HSE06 run on BaCrS3 (P63/mmc), (10-10) facet, slab thickness = 22.8 Å finished: net magnetic moment μ = 0.40 Bohr magnetons per atom
HSE12 run on VSn2 (P6222) finished: net magnetic moment μ = 0.53 Bohr magnetons per atom